Calculated properties

PBE run on trigonal PbSbAsO6 (P312) finished: bulk modulus K = 100 GPa
PBE run on TaNbVN3 (P-6) (remark: doubtful) finished: DOS within ~0.4 eV of EF = 0.204 states/eV per atom
PBE run on tetragonal SrAl4 (I4/mmm), (100) surface plane, d_slab = 4.5 Å (remark: doubtful) finished: DOS within ~0.2 eV of EF = 0.609 states/eV per atom
r²SCAN+SOC run on tetragonal ThCu2Si2 (P4/nmm), (100) surface plane, d_slab = 8.2 Å finished: work function φ = 4.10 eV